According to r²SCAN+U, MnZrSnO6 (space group P42nm) (at 600 K) has a size of cubic forces relative to harmonic forces in per cent for classical thermal motion of 19, a % of heat-carrying phonon scattering from 4ph processes of 7 and a coherence contribution to lattice thermal conductivity in percent of 9.

At the r2SCAN level, layered lithium niobite shows an orientationally averaged static dielectric constant ε(0) of 14.3, an average polar phonon energy of 66 meV and a ⟨ħω_ph⟩ of 49 meV.

According to r²SCAN+rVV10, Ba1 Ge1 P2 (space group I4̄2d, no. 122) (temp. 600 K) has a κ_lat (a axis) of 1.0 W m-1 K-1, a lattice thermal conductivity along the b axis of 1.0 W m-1 K-1 and a lattice thermal conductivity along [001] of 0.63 W m-1 K-1.

According to r2SCAN, the indium 3d core state in indium monoarsenide (InAs) (reference: indium, in space group 139) has a binding energy below the valence band edge of 443.91 eV, a BE shift of 0.01 eV, an initial-state term of the binding energy shift ΔEB of -0.48 eV and a core-level shift due to final-state effects of 0.49 eV.

According to r²SCAN + SOC, electrons in MgSb2Se4 (space group C2/m) (remark: The undoped crystal's own electrons and holes change the coefficient by 10 μV/K or more up to 10¹⁸ per cm³ at 900 K, and the second set's often at heavier doping and lower temperature too. Those values hang on the gap, and on giving electrons and holes the same relaxation time. r2SCAN usually makes a gap too narrow. HSE06 gives these bands a gap of 1.21 eV) has a (S²σ/τ)_max at T = 300 K of 4.4 ×10¹⁰ W/(m K² s), a (S²σ/τ)_max at T = 600 K of 13 ×10¹⁰ W/(m K² s) and a (S²σ/τ)_max at T = 900 K of 24 ×10¹⁰ W/(m K² s).

At the PBEsol level, Fe1 Ir3 (space group Pm3̄m, no. 221) shows a current-weighted carrier mean free path ℓ (300 K) of 3.8 nm and an unsigned degree of spin polarization of the electric current of 0.0 %.

At the HSE06 + SOC level, electrons in Pb4Zr3TiO12 (space group I4mm) shows a S (900 K, doping 1e+18 cm⁻³) of -506 μV/K, a S (900 K, doping 1e+19 cm⁻³) of -310 μV/K and a S (900 K, doping 1e+20 cm⁻³) of -136 μV/K.

At the r²SCAN+U level, InCrTeO6 (space group P-31c) (at 300 K) shows a frequency at which the normalised accumulated lattice thermal conductivity reaches 50% of 74 cm⁻¹ and a frequency at which the normalised accumulated lattice thermal conductivity reaches 90% of 166 cm⁻¹.